{"compound": "Pnma PtGe(001) on P-4m2 AlGaAs2(001) [zincblende (100)]", "method": "r2SCAN+rVV10", "minimum interfacial distance [Å]": 2.44, "interface dipole [eV]": 0.283}
{"compound": "Fm-3m Pt(100) on Immm RbO(011)", "method": "r2SCAN+rVV10", "minimum interfacial distance [Å]": 3.26, "interface dipole [eV]": 4.00}